Simulation summary

SrCaScTcO6 (F-43m) was studied in LAK, where its calculated energy band gap equals 0.00 eV.